Relaxed structures from a DFT study of these cases:
- an N vacancy with added H near the interface of SiO2 on the polar faces of Al0.25Ga0.75N
- an N vacancy near the interface of SiO2 on the polar faces of Al0.25Ga0.75N

They can include metastable forms and reference structures, such as a clean host or a free molecule. Learned potentials proposed many of the starting structures, and made any amorphous part.

A periodic cell (Al20Ga59H7N74O73Si33, charge +3, net moment 1 μB), relaxed in r2SCAN:
266
Lattice="11.4786 0 0 -0.4415 11.4701 0 0.8757 -0.6175 24.9292" pbc="T T T"
N 2.284 8.804 0.443
N 8.478 7.153 0.47
N 4.6 11.036 0.583
N 9.388 4.126 0.686
N 3.281 5.681 0.72
N 0.148 6.412 0.706
N 5.404 7.896 0.681
N 6.227 4.86 0.752
N 10.737 9.53 0.839
N 7.757 10.291 0.838
N 1.865 0.385 0.865
N 10.354 1.105 0.942
N 7.207 1.869 0.876
N 1.019 3.358 0.854
N 4.119 2.66 0.963
Ga 8.016 5.379 1.237
Ga 10.276 7.677 1.215
Ga 4.077 9.266 1.198
Ga 6.769 0.049 1.343
Ga 3.727 0.814 1.308
Ga 11.14 4.663 1.33
Ga 1.909 6.995 1.258
Ga 7.199 8.48 1.29
Al 1.037 10.03 1.264
Ga 8.993 2.362 1.405
Ga 2.771 3.939 1.421
Al 5.004 6.138 1.372
Al 9.464 10.82 1.42
Al 0.577 1.621 1.458
Ga 5.894 3.136 1.5
N 8.017 5.401 3.243
N 10.257 7.671 3.209
N 4.091 9.178 3.221
N 1.084 9.934 3.197
N 6.754 0.04 3.309
N 3.71 0.809 3.296
N 0.608 1.598 3.333
N 11.155 4.638 3.289
N 4.99 6.168 3.288
N 1.959 6.957 3.264
N 7.143 8.437 3.251
N 9.424 10.746 3.305
N 8.951 2.358 3.362
N 5.89 3.157 3.426
N 2.793 3.946 3.37
Al 5.409 7.939 3.847
Ga 10.76 9.451 3.838
Ga 1.932 0.277 3.855
Ga 10.301 1.073 3.912
Ga 4.104 2.606 3.942
Ga 1.019 3.39 3.94
Ga 9.374 4.164 3.909
Al 6.305 4.924 3.917
Al 3.248 5.692 3.904
Ga 0.146 6.43 3.853
Ga 8.495 7.173 3.872
Al 2.367 8.706 3.861
Ga 7.642 10.222 3.895
Ga 4.554 10.968 3.903
Ga 7.186 1.822 3.962
N 1.922 0.276 5.819
N 6.312 4.903 5.838
N 3.22 5.676 5.836
N 8.498 7.18 5.844
N 5.403 7.963 5.779
N 2.389 8.665 5.806
N 10.747 9.448 5.808
N 10.293 1.047 5.87
N 7.164 1.773 5.922
N 4.097 2.587 5.913
N 0.989 3.384 5.898
N 9.425 4.152 5.874
N 0.165 6.379 5.852
N 7.6 10.244 5.877
N 4.575 10.942 5.899
Ga 0.597 1.555 6.428
Ga 8.956 2.342 6.429
Al 11.161 4.626 6.44
Al 1.905 6.909 6.391
Ga 10.28 7.668 6.419
Al 4.123 9.182 6.425
Ga 1.038 9.959 6.403
Ga 9.401 10.713 6.425
Al 6.744 0.015 6.465
Ga 3.677 0.775 6.456
Ga 5.877 3.119 6.493
Ga 2.77 3.881 6.471
Ga 8.072 5.4 6.506
Ga 5.003 6.187 6.476
Ga 7.162 8.441 6.478
N 1.91 6.864 8.315
N 6.728 0.012 8.4
N 0.628 1.499 8.392
N 8.946 2.317 8.367
N 11.156 4.569 8.353
N 10.251 7.67 8.383
N 4.162 9.143 8.37
N 1.049 10.001 8.377
N 9.397 10.69 8.405
N 3.645 0.798 8.454
N 5.845 3.14 8.499
N 2.807 3.814 8.495
N 8.031 5.369 8.485
N 5.052 6.18 8.508
N 7.121 8.404 8.478
Ga 10.289 1.047 8.901
Ga 0.093 6.373 8.906
Ga 2.354 8.67 8.866
Ga 4.519 10.952 8.942
Al 1.912 0.268 9.004
Ga 7.2 1.803 9.003
Al 4.125 2.541 8.988
Ga 0.978 3.287 9
Ga 9.386 4.078 9.034
Ga 3.274 5.634 8.971
Ga 10.767 9.431 8.974
Ga 7.612 10.193 9.007
Al 6.317 4.89 9.111
Ga 8.498 7.165 9.104
Al 5.42 7.937 9.149
N 10.282 1.063 10.82
N 0.133 6.376 10.833
N 2.338 8.566 10.806
N 1.883 0.252 10.921
N 4.111 2.531 10.923
N 7.244 1.782 10.967
N 9.418 3.982 10.983
N 10.807 9.451 10.98
N 7.671 10.194 11.002
O 4.392 10.864 10.973
N 0.981 3.186 11.068
N 6.321 4.882 11.083
N 3.207 5.63 11.067
N 8.522 7.165 11.072
Al 1.841 6.85 11.165
N 5.349 8.025 11.179
Ga 2.749 3.802 11.261
Ga 9.469 10.745 11.276
Ga 5.884 3.046 11.469
Ga 11.174 4.598 11.537
Ga 1.131 9.917 11.482
Al 0.494 1.375 11.583
Al 9.005 2.228 11.571
Al 3.89 9.202 11.645
Ga 6.835 0.007 11.719
Ga 3.563 0.816 11.718
Ga 8.168 5.332 11.68
Ga 10.331 7.652 11.698
Ga 5.004 6.162 11.822
Ga 7.232 8.45 11.784
O 2.675 9.604 13.042
O 11.521 0.705 13.151
H 3.59 0.813 13.241
H 10.611 7.85 13.191
O 9.061 1.723 13.269
O 5.851 2.198 13.285
O 11.398 5.162 13.251
H 6.804 1.999 13.418
O 8.697 5.208 13.413
O 5.052 6.05 13.643
O 7.574 8.727 13.608
Si 10.199 0.876 14.091
Si 10.104 5.306 14.19
O 9.111 10.827 14.368
O 3.566 7.877 14.725
Si 3.023 9.379 14.658
Si 7.958 9.741 14.765
O 4.217 10.447 14.833
Si 5.321 2.525 14.875
O 3.762 2.896 14.923
Si 4.222 6.422 14.98
O 6.313 3.768 15.066
O 2.964 5.367 15.101
O 10.074 6.715 15.075
O 10.242 4.149 15.291
O 10.675 1.57 15.465
O 6.731 10.484 15.476
O 5.724 1.214 15.7
O 1.231 3.307 15.671
Si 2.731 3.9 15.753
O 1.863 9.559 15.759
O 7.762 5.831 15.935
Si 5.27 11.062 15.882
Si 11.137 3.034 16.013
O 8.645 8.742 16.115
Si 8.935 6.934 16.163
Si 7.204 4.313 16.285
O 5.072 6.522 16.384
O 8.265 3.188 16.719
O 10.981 9.859 16.669
Si 1.03 9.485 17.161
O 3.187 3.971 17.277
Si 9.526 9.745 17.328
O 4.808 10.631 17.345
O 6.154 4.423 17.502
O 9.088 -0.391 17.554
O 10.729 3.119 17.588
O 9.387 6.774 17.681
Si 5.607 5.912 17.826
O 1.034 8.023 17.886
Si 9.171 3.175 18.083
O 1.567 10.612 18.203
O 6.912 6.605 18.541
Si 3.149 4.708 18.723
O 4.381 5.768 18.841
O 9.694 9.1 18.779
Si 5.362 -0.377 18.911
O 8.825 1.859 18.942
O 8.761 4.533 18.878
O 1.812 5.613 18.861
Si 8.454 6.132 18.882
Si 8.47 0.287 18.964
O 6.906 0.037 19.066
O 4.495 0.98 19.094
Si 1.387 7.138 19.239
Si 1.73 -0.315 19.734
O 3.357 3.487 19.737
O 4.463 9.807 19.793
O 2.635 7.874 19.94
O 2.116 1.231 19.968
O 11.201 10.944 20.015
Si 3.589 1.926 20.078
O 9.118 -0.47 20.24
O 11.588 6.986 20.24
Si 9.923 9.987 20.153
O 8.922 6.727 20.28
Si 3.278 9.149 20.708
O 2.13 10.292 20.803
Si 10.231 7.258 21.077
O 10.088 8.865 21.276
O 4.355 1.959 21.491
O 5.77 -0.238 22.062
O 3.637 8.658 22.214
O 10.125 6.521 22.539
Si 5.233 1.177 22.589
O 5.353 4.181 23.222
O 1.561 7.285 23.218
O 6.119 8.629 23.166
O 11.458 4.278 23.277
O 2.746 4.665 23.339
O 6.438 1.927 23.382
O 10.18 1.902 23.377
O 8.777 4.118 23.382
O 7.387 6.246 23.373
O 1.528 0.852 23.497
O 4.654 6.594 23.536
O 8.717 8.321 23.535
Si 2.704 8.354 23.534
Ga 5.996 10.374 23.504
O 8.185 -0.574 23.558
O 10.321 10.335 23.637
O 4.106 0.657 23.713
Ga 7.016 3.706 23.725
Ga 1.191 5.549 23.674
Si 8.947 6.733 23.654
O 2.01 9.838 23.669
Si 10.198 3.448 23.792
Si 4.195 5.051 23.84
Si 6.132 7.217 23.826
Ga 11.262 0.581 23.887
Si 2.705 -0.075 24.028
Si 8.842 9.842 23.994
H 11.558 9.006 24.747
H 8.043 1.228 24.779
H 1.928 2.724 24.757
H 5.093 2.085 24.878

A periodic cell (Al20Ga59H7N74O73Si33, charge +2), relaxed in r2SCAN:
266
Lattice="11.4786 0 0 -0.4415 11.4701 0 0.8757 -0.6175 24.9292" pbc="T T T"
N 2.286 8.808 0.441
N 8.48 7.155 0.47
N 4.604 11.037 0.58
N 9.389 4.129 0.679
N 6.229 4.863 0.747
N 3.284 5.685 0.714
N 0.15 6.416 0.7
N 5.406 7.899 0.678
N 1.021 3.361 0.848
N 10.737 9.531 0.837
N 7.76 10.296 0.835
N 1.864 0.386 0.864
N 10.356 1.108 0.936
N 7.209 1.872 0.87
N 4.12 2.663 0.958
Ga 8.018 5.38 1.242
Ga 10.277 7.679 1.219
Ga 4.08 9.269 1.203
Ga 6.771 0.053 1.347
Ga 3.728 0.816 1.308
Ga 11.142 4.666 1.329
Ga 1.911 6.997 1.259
Ga 7.202 8.485 1.294
Al 1.036 10.031 1.267
Ga 8.994 2.365 1.405
Ga 2.774 3.941 1.42
Al 5.006 6.141 1.372
Al 9.466 10.823 1.422
Al 0.578 1.624 1.459
Ga 5.896 3.138 1.5
N 8.018 5.403 3.24
N 10.257 7.672 3.207
N 7.145 8.439 3.249
N 4.094 9.179 3.216
N 1.085 9.934 3.193
N 6.756 0.042 3.303
N 3.712 0.809 3.289
N 0.609 1.601 3.328
N 11.156 4.64 3.283
N 4.993 6.169 3.284
N 1.961 6.958 3.257
N 9.425 10.748 3.302
N 8.952 2.36 3.355
N 5.893 3.159 3.42
N 2.795 3.948 3.363
Ga 10.76 9.453 3.843
Ga 1.934 0.278 3.856
Ga 10.302 1.075 3.916
Ga 4.107 2.607 3.944
Ga 1.021 3.392 3.941
Ga 9.376 4.165 3.914
Al 6.307 4.925 3.922
Al 3.251 5.693 3.906
Ga 0.148 6.43 3.857
Ga 8.495 7.174 3.879
Al 5.412 7.94 3.853
Al 2.369 8.707 3.862
Ga 7.643 10.226 3.904
Ga 4.557 10.97 3.908
Ga 7.188 1.823 3.967
N 1.922 0.274 5.809
N 6.315 4.903 5.835
N 3.224 5.677 5.83
N 0.168 6.379 5.847
N 8.498 7.181 5.845
N 5.406 7.962 5.777
N 2.392 8.663 5.796
N 10.746 9.448 5.804
N 10.293 1.048 5.863
N 7.166 1.771 5.915
N 4.1 2.587 5.903
N 0.991 3.386 5.889
N 9.427 4.154 5.871
N 7.6 10.247 5.874
N 4.579 10.941 5.889
Ga 0.598 1.556 6.427
Ga 8.955 2.34 6.439
Al 11.163 4.625 6.444
Al 1.909 6.908 6.394
Ga 10.281 7.667 6.425
Al 4.126 9.182 6.431
Ga 1.041 9.956 6.402
Ga 9.4 10.715 6.436
Al 6.744 0.017 6.483
Ga 3.68 0.774 6.457
Ga 5.883 3.117 6.505
Ga 2.774 3.881 6.474
Ga 8.072 5.399 6.515
Ga 5.007 6.186 6.485
Ga 7.164 8.448 6.493
N 1.912 6.86 8.308
N 6.722 0.014 8.403
N 3.642 0.798 8.429
N 0.63 1.501 8.377
N 8.949 2.316 8.364
N 11.16 4.566 8.35
N 10.253 7.666 8.38
N 4.163 9.138 8.36
N 1.052 9.993 8.365
N 9.398 10.692 8.403
N 5.851 3.138 8.488
N 2.809 3.815 8.482
N 8.032 5.367 8.487
N 5.056 6.177 8.509
N 7.124 8.414 8.482
Ga 10.292 1.05 8.907
Ga 0.097 6.37 8.91
Ga 2.359 8.664 8.874
Al 1.912 0.265 8.991
Al 4.132 2.536 8.978
Ga 0.984 3.283 9.005
Ga 9.389 4.073 9.044
Ga 3.275 5.631 8.978
Ga 10.768 9.43 8.974
Ga 7.606 10.21 9.048
Ga 4.513 10.952 8.973
Ga 7.207 1.796 9.053
Al 6.319 4.879 9.125
Ga 8.496 7.167 9.109
Al 5.421 7.94 9.153
N 10.294 1.07 10.818
N 0.134 6.369 10.833
N 2.33 8.543 10.809
N 1.857 0.244 10.886
N 4.121 2.517 10.889
O 4.24 10.83 10.901
N 7.283 1.806 10.978
N 9.438 3.994 10.986
N 10.817 9.44 10.972
N 7.699 10.207 11.018
N 0.993 3.179 11.069
N 6.321 4.877 11.095
N 3.209 5.618 11.067
N 8.521 7.165 11.069
Al 1.84 6.835 11.18
N 5.351 8.028 11.174
Ga 2.771 3.78 11.256
Ga 9.489 10.747 11.267
Ga 5.91 3.018 11.499
Ga 11.189 4.593 11.541
Ga 1.136 9.916 11.469
Al 0.502 1.359 11.584
Al 9.011 2.24 11.585
Al 3.882 9.21 11.631
Ga 3.556 0.795 11.676
Ga 8.173 5.33 11.679
Ga 10.329 7.651 11.691
Ga 5.011 6.165 11.818
Ga 7.24 8.471 11.777
Ga 6.95 0.003 12.007
O 2.667 9.589 13.045
O 11.565 0.625 13.145
H 5.965 1.234 13.137
H 3.449 0.806 13.199
H 10.613 7.84 13.186
O 9.181 1.754 13.268
O 5.603 2.205 13.253
O 11.439 5.161 13.255
O 8.734 5.249 13.407
O 5.036 6.073 13.646
O 7.607 8.707 13.612
Si 10.252 0.859 14.091
Si 10.138 5.305 14.185
O 9.108 10.835 14.401
Si 3.017 9.392 14.657
O 3.554 7.889 14.756
Si 7.957 9.74 14.761
O 4.199 10.466 14.847
Si 5.345 2.53 14.855
O 6.358 3.768 14.996
Si 4.221 6.439 14.989
O 3.792 2.898 15.056
O 2.98 5.375 15.147
O 10.121 6.699 15.098
O 10.25 4.123 15.266
O 10.744 1.546 15.469
O 6.722 10.412 15.525
O 5.788 1.212 15.664
O 1.244 3.327 15.687
Si 2.745 3.91 15.805
O 1.858 9.574 15.766
O 7.78 5.841 15.924
Si 5.279 11.069 15.871
Si 11.156 3.027 16.003
O 8.67 8.732 16.119
Si 7.213 4.317 16.235
Si 8.961 6.933 16.159
O 5.084 6.553 16.388
O 8.268 3.203 16.708
O 10.987 9.877 16.684
Si 1.036 9.504 17.168
O 3.142 3.989 17.344
Si 9.526 9.744 17.322
O 4.793 10.677 17.344
O 6.142 4.424 17.443
O 9.084 -0.394 17.551
O 10.733 3.125 17.578
O 9.401 6.766 17.684
Si 5.617 5.91 17.809
O 1.042 8.043 17.901
Si 9.174 3.181 18.066
O 1.573 10.627 18.217
O 6.924 6.587 18.537
Si 3.155 4.736 18.771
O 4.406 5.776 18.849
O 9.696 9.107 18.78
Si 5.359 -0.342 18.904
O 8.832 1.865 18.927
O 8.768 4.527 18.884
O 1.825 5.647 18.927
Si 8.465 6.124 18.877
Si 8.47 0.296 18.951
O 6.905 0.062 19.067
O 4.496 1.017 19.108
Si 1.392 7.176 19.262
Si 1.732 -0.291 19.742
O 3.367 3.523 19.797
O 4.467 9.843 19.795
O 2.108 1.262 19.964
O 2.636 7.92 19.959
O 11.208 10.944 20.033
Si 3.584 1.95 20.096
O 9.119 -0.454 20.232
Si 9.919 9.998 20.15
O 8.926 6.724 20.279
O 11.589 7.027 20.257
Si 3.289 9.192 20.721
O 2.147 10.342 20.822
Si 10.221 7.274 21.081
O 10.058 8.878 21.281
O 4.34 1.955 21.514
O 5.78 -0.235 22.065
O 3.646 8.691 22.225
O 10.124 6.532 22.541
Si 5.233 1.173 22.596
O 5.359 4.191 23.214
O 1.576 7.285 23.207
O 6.129 8.63 23.159
O 11.458 4.287 23.27
O 2.75 4.667 23.334
O 6.434 1.931 23.386
O 10.192 1.907 23.366
O 8.778 4.114 23.372
O 7.391 6.249 23.372
O 1.533 0.855 23.492
O 4.656 6.601 23.53
O 8.718 8.326 23.54
Si 2.708 8.361 23.537
Ga 5.999 10.373 23.509
O 8.188 -0.571 23.552
O 10.323 10.34 23.63
O 4.111 0.64 23.719
Ga 7.017 3.71 23.727
Ga 1.195 5.552 23.673
Si 8.948 6.739 23.658
O 1.995 9.837 23.672
Si 10.201 3.452 23.787
Si 4.198 5.056 23.837
Si 6.135 7.221 23.825
Ga 11.267 0.584 23.887
Si 2.703 -0.078 24.03
Si 8.845 9.847 23.994
H 11.558 9.008 24.745
H 8.044 1.229 24.774
H 1.929 2.726 24.752
H 5.096 2.088 24.874

A periodic cell (Al20Ga59H7N74O73Si33, charge +2), relaxed in r2SCAN:
266
Lattice="11.4786 0 0 -0.4415 11.4701 0 0.8757 -0.6175 24.9292" pbc="T T T"
N 2.264 8.818 0.436
N 8.458 7.165 0.492
N 4.581 11.044 0.568
N 9.363 4.14 0.679
N 6.207 4.877 0.739
N 3.26 5.699 0.709
N 0.121 6.427 0.69
N 5.39 7.91 0.672
N 0.996 3.377 0.841
N 10.715 9.544 0.828
N 7.74 10.302 0.824
N 1.839 0.398 0.861
N 10.334 1.119 0.925
N 7.182 1.886 0.859
N 4.094 2.681 0.953
Ga 7.992 5.39 1.236
Ga 1.883 7.009 1.238
Ga 10.254 7.693 1.208
Ga 4.058 9.278 1.182
Ga 6.749 0.065 1.319
Ga 3.706 0.831 1.284
Ga 11.114 4.68 1.316
Ga 7.179 8.496 1.284
Al 1.012 10.046 1.252
Al 0.552 1.641 1.443
Ga 8.969 2.375 1.385
Ga 2.747 3.96 1.409
Al 4.983 6.154 1.359
Al 9.443 10.837 1.404
Ga 5.872 3.154 1.485
N 7.987 5.425 3.237
N 1.93 6.986 3.244
N 10.229 7.699 3.197
N 7.113 8.464 3.24
N 4.062 9.205 3.207
N 1.054 9.963 3.183
N 6.726 0.071 3.286
N 3.683 0.839 3.281
N 0.58 1.63 3.318
N 8.921 2.388 3.34
N 11.125 4.666 3.276
N 4.963 6.193 3.274
N 9.396 10.777 3.289
N 5.862 3.186 3.407
N 2.766 3.975 3.355
Ga 1.903 0.307 3.837
Ga 0.119 6.46 3.836
Al 5.38 7.964 3.832
Al 2.335 8.735 3.841
Ga 10.731 9.481 3.822
Ga 10.269 1.107 3.893
Ga 7.159 1.855 3.945
Ga 4.08 2.638 3.927
Ga 0.992 3.423 3.926
Ga 9.345 4.19 3.9
Al 6.275 4.949 3.91
Al 3.219 5.723 3.889
Ga 8.465 7.2 3.857
Ga 7.611 10.253 3.874
Ga 4.527 10.998 3.882
N 1.886 0.317 5.804
N 10.254 1.099 5.846
N 6.275 4.933 5.827
N 3.184 5.719 5.817
N 0.133 6.424 5.828
N 8.46 7.219 5.82
N 5.364 7.994 5.757
N 2.348 8.706 5.784
N 10.711 9.489 5.786
N 7.559 10.286 5.844
N 7.133 1.819 5.899
N 4.071 2.632 5.898
N 0.961 3.431 5.88
N 9.391 4.193 5.865
N 4.543 10.981 5.884
Al 6.719 0.068 6.444
Ga 3.644 0.826 6.424
Ga 0.557 1.605 6.403
Ga 8.914 2.385 6.435
Al 11.13 4.677 6.419
Al 1.869 6.951 6.376
Ga 10.24 7.707 6.396
Al 4.083 9.213 6.391
Ga 0.998 9.999 6.388
Ga 9.36 10.761 6.391
Ga 5.853 3.153 6.511
Ga 2.744 3.927 6.462
Ga 8.031 5.443 6.493
Ga 4.967 6.218 6.468
Ga 7.124 8.485 6.458
N 11.129 4.643 8.323
N 1.872 6.922 8.296
N 4.11 9.182 8.334
N 9.344 10.757 8.34
N 6.686 0.084 8.367
N 3.616 0.853 8.429
N 0.589 1.565 8.36
N 8.896 2.372 8.376
N 10.2 7.718 8.35
N 7.068 8.456 8.431
N 0.996 10.054 8.373
N 5.819 3.175 8.518
N 2.783 3.87 8.479
N 7.982 5.421 8.464
N 5.01 6.211 8.488
Ga 4.489 10.993 8.82
Al 1.878 0.339 8.946
Ga 10.247 1.092 8.874
Ga 11.533 6.446 8.904
Ga 2.309 8.718 8.856
Ga 10.671 9.489 8.93
Al 4.096 2.595 9
Ga 0.947 3.36 8.968
Ga 9.358 4.154 8.999
Ga 3.228 5.696 8.979
Ga 7.56 10.255 9.008
Ga 7.165 1.83 9.095
Al 6.28 4.931 9.128
Ga 8.443 7.224 9.083
Al 5.376 7.971 9.116
N 10.256 1.12 10.789
N 11.561 6.486 10.827
N 2.262 8.659 10.813
N 1.865 0.332 10.861
N 4.064 2.589 10.935
N 9.431 4.12 10.934
N 10.681 9.526 10.926
N 7.568 10.286 10.906
N 0.951 3.276 11.002
N 8.452 7.237 11.037
O 4.362 10.819 10.991
N 7.27 1.94 11.052
N 6.285 4.948 11.105
N 3.152 5.714 11.072
N 5.284 8.035 11.089
Al 1.778 6.935 11.237
Ga 0.983 10.002 11.25
H 5.329 10.918 11.162
Ga 2.711 3.885 11.259
Ga 9.309 10.811 11.265
Al 0.471 1.478 11.493
Al 9.05 2.391 11.476
Ga 11.169 4.704 11.524
Ga 5.849 3.125 11.57
Ga 8.15 5.423 11.691
Ga 10.232 7.735 11.704
Ga 7.147 8.583 11.653
Al 3.851 9.108 11.706
Ga 3.484 0.927 11.764
Ga 4.981 6.223 11.836
Ga 7.189 0.859 12.711
O 11.599 0.953 13.106
O 9.075 1.886 13.2
O 5.729 2.099 13.204
O 11.509 5.208 13.233
H 10.481 7.901 13.208
O 2.954 9.226 13.209
H 3.494 0.63 13.251
O 8.822 5.346 13.369
O 7.235 9.018 13.442
O 4.996 6.158 13.652
Si 10.248 0.985 13.99
Si 7.461 10.477 14.047
O 9.071 10.953 13.975
Si 10.208 5.292 14.196
Si 5.384 2.52 14.769
O 3.837 2.991 14.838
Si 3.175 9.289 14.837
O 4.203 10.534 14.939
O 6.495 3.67 14.978
O 10.273 3.96 15.105
Si 4.349 6.399 15.122
O 3.023 5.417 15.212
O 10.268 6.548 15.236
O 3.849 7.916 15.27
O 10.704 1.482 15.447
O 6.78 10.666 15.496
O 1.29 3.291 15.611
Si 2.792 3.897 15.74
O 5.668 1.289 15.759
O 1.879 9.494 15.782
Si 5.731 -0.32 15.955
Si 11.202 2.965 15.953
O 7.99 5.558 16.044
Si 7.35 4.077 16.288
O 5.33 6.247 16.416
Si 9.139 6.681 16.383
O 8.723 8.258 16.516
O 8.38 2.924 16.749
O 10.957 9.697 16.679
Si 1.008 9.403 17.165
O 3.235 3.85 17.273
Si 9.516 9.4 17.377
O 4.911 10.648 17.416
O 10.836 3.062 17.534
O 6.273 4.13 17.499
O 8.602 10.719 17.636
O 9.68 6.253 17.845
Si 5.805 5.637 17.865
O 1.098 7.96 17.938
Si 9.303 2.918 18.104
O 1.512 10.561 18.205
O 7.113 6.264 18.633
Si 3.234 4.614 18.702
O 1.933 5.564 18.833
O 4.535 5.581 18.843
O 9.112 1.545 18.911
O 9.898 8.883 18.865
Si 5.442 -0.407 18.989
Si 8.551 0.035 18.998
Si 8.643 5.765 19.002
O 8.831 4.149 19.056
O 6.968 0.042 19.192
O 4.527 0.915 19.182
Si 1.48 7.062 19.259
Si 1.725 -0.386 19.74
O 3.347 3.412 19.747
O 4.543 9.749 19.836
O 2.112 1.161 19.984
O 2.736 7.791 19.97
Si 3.577 1.862 20.107
O 11.222 10.861 20.131
Si 10.011 9.806 20.202
O 11.733 6.844 20.326
O 8.691 10.723 20.297
O 9.081 6.435 20.39
Si 3.333 9.099 20.712
O 2.176 10.227 20.777
Si 10.354 7.104 21.131
O 10.196 8.701 21.346
O 4.304 1.95 21.543
O 5.757 -0.232 22.064
O 3.652 8.664 22.251
Si 5.219 1.175 22.604
O 10.214 6.47 22.656
O 6.147 8.626 23.148
O 5.334 4.174 23.221
O 1.546 7.294 23.219
O 11.486 4.211 23.286
O 2.73 4.692 23.329
O 6.425 1.929 23.393
O 10.138 1.889 23.387
O 8.769 4.112 23.37
O 7.403 6.245 23.38
O 1.518 0.869 23.491
O 4.669 6.594 23.525
O 8.731 8.315 23.531
Si 2.68 8.368 23.533
Ga 5.985 10.365 23.487
O 8.171 -0.573 23.554
O 10.31 10.339 23.623
O 4.105 0.637 23.739
Ga 7.005 3.715 23.711
Ga 1.158 5.554 23.653
Si 8.964 6.732 23.672
O 1.975 9.847 23.666
Si 10.184 3.438 23.785
Si 4.183 5.062 23.826
Si 6.142 7.218 23.815
Ga 11.25 0.584 23.863
Si 2.686 -0.069 24.024
Si 8.832 9.841 23.977
H 1.9 2.748 24.744
H 11.535 9.018 24.735
H 8.017 1.247 24.761
H 5.07 2.114 24.869
